DFT results

hybrid DFT (HSE06) gives Sr2NdCu2NbO8 in I4/mcm (remark: 4f levels left out) a theoretical E<sub>g</sub> of 2.60 eV.

hybrid DFT (HSE06) gives triclinic NiMo<sub>3</sub>S<sub>4</sub> in P-1 a theoretical E<sub>g</sub> of 0.00 eV.

hybrid DFT (HSE06) gives orthorhombic RbTl<sub>2</sub>VCl<sub>5</sub> in Immm a theoretical E<sub>g</sub> of 3.48 eV.

hybrid DFT (HSE06) predicts that Rb2TlCaBr5 in P4/mmm has a theoretical E<sub>g</sub> of 4.20 eV.